1. KSn2Ta3O10 [P4/mmm]: DD-r2SCANH with spin-orbit coupling calculated bandgap energy 3.16 eV
2. monoclinic AuSnAs [Cc]: HSE calculated bandgap energy 0.29 eV
3. RbAlSiTe4 [P4/nbm]: evGW0 calculated bandgap energy 2.62 eV
4. orthorhombic Ge3As2S3 [Pmn21], start: r²SCAN: GW (G₀W₀@r2SCAN) calculated bandgap energy 1.23 eV